[r2SCAN meta-GGA] LiCo3C [Pm-3m, #221]: calculated band gap = 0.00 eV
[r2SCAN meta-GGA] Zr6RuCdZn [P-6, #174]: net moment = 0.00 μB per atom
[r2SCAN meta-GGA] Mn3ReN4 [P-43m, #215] (remark: the magnetic order is undecided): net moment = 0.00 μB per atom
[DFT (PBEsol)] defect chalcopyrite CdAl2Te4: net moment = 0.00 μB per atom
[DFT (PBE)] Cr5Si3B [P63/mcm, #193]: net moment = 0.35 μB per atom
[r2SCAN+rVV10] NaSbTeSe [P212121]: volume = 29.0 Å³ per atom
[r2SCAN meta-GGA] La4PtSi2 [I-42d, #122]: energy of formation = -0.84 eV per atom
[r2SCAN+rVV10] BaSb2O4 [C2/c, #15]: density = 6.04 g/cm³, energy above competing phases = 52 meV/atom, cohesive energy = 4.72 eV/atom
[optB86b-vdW] BPN2F2 [P21, #4]: calculated least direct gap = 5.84 eV
[r2SCAN meta-GGA] LuZrPt2Pb [P42/mnm, #136]: energy of formation = -1.03 eV per atom
[r2SCAN meta-GGA] VB [Pnma], no spin: density = 5.70 g/cm³, cohesive energy = 6.34 eV/atom, states at Fermi level = 0.239 per eV per atom [expt.: VB (CrB type, Cmcm): density 5.44 g/cm³ (pycnometry)]
[DFT (PBE)] La5Os2Bi [I4/mcm, #140], spin polarisation off: density = 8.96 g/cm³, cohesive energy = 5.45 eV/atom, states at Fermi level = 1.00 per eV per atom
[r2SCAN+U] Ba2NiIrO6 [C2/m, #12]: calculated band gap = 0.74 eV
[r2SCANh] NaLa3CdO6 [R-3c]: calculated least direct gap = 5.08 eV, density = 6.59 g/cm³, energy above competing phases = 41 meV/atom
[r2SCAN meta-GGA] Mn2Ni2GeTe [P-4m2]: energy of formation = -0.29 eV per atom
[r2SCAN0] Cd2ZrF8 [I-42m, #121]: energy of formation = -3.30 eV per atom
[DFT (PBE)] TaNiSi2 [Cmcm]: density = 8.83 g/cm³, energy above competing phases = 255 meV/atom, cohesive energy = 5.81 eV/atom, states at Fermi level = 0.52 per eV per atom
[r2SCAN meta-GGA] FeCo2Ni [Pm-3m, #221]: energy of formation = -0.03 eV per atom
[r2SCAN meta-GGA] Na2La2Ti3O10 [I4/mmm]: energy of formation = -3.29 eV per atom
[r2SCAN meta-GGA] KB2H7 [P212121, #19]: electronic permittivity by r2SCAN = 2.30
[r2SCAN+rVV10] Cs7Sn4I3 [P-43m]: volume = 55.1 Å³ per atom
[r2SCAN meta-GGA] TiCrCo2Si2 [I-42d]: volume = 13.2 Å³ per atom
[r2SCAN meta-GGA] alpha-WO3 [P4/nmm, #129]: net moment = 0.00 μB per atom
[r2SCAN meta-GGA] Al2SiCN2 [P63mc, #186]: volume = 10.4 Å³ per atom